rev-vdW-DF2 gives Bi3SbSe2Te4 (Pm, No. 6) a mixing energy relative to Sb2SeTe2 and Bi2SeTe2 in the R-3m structure of 1.703 meV atom⁻¹.